Ga2IrSc2 in P4/mbm, No. 127 by r2SCAN => unscreened free-carrier plasma energy ħω_p 3.82 eV, minimum principal-axis bare plasma energy ħω_p,min 2.22 eV, energy of the lowest-lying plasmon 15.83 eV, opaque-surface solar absorptance α_sol 46 %, visible light transmittance of a 10 nm film 23 %, hyperbolic bandwidth 0.00 eV
Pa8ZrS17 in C2/m by r2SCAN => orbital-resolved DOS at EF for Pa 6d (eV⁻¹ per Pa atom) 0.17, orbital-resolved DOS at EF for Pa 5f (eV⁻¹ per Pa atom) 1.79, orbital-resolved DOS at EF for Zr 4d (eV⁻¹ per Zr atom) 0.40, orbital-resolved DOS at EF for S 3p (eV⁻¹ per S atom) 0.036
Cs4F12RbZn3 in Im-3m, No. 229 by r2SCAN => magnetic moment at the Zn site 0.11 μ_B
BiGaS6Y2 in P2_1/m, No. 11 by r2SCAN+rVV10 => number of 4p electrons per gallium atom in filled states 1.6, number of 3p electrons per sulfur atom in filled states 4.7, VBM-referenced center of mass of the occupied S 3p partial DOS -1.86 eV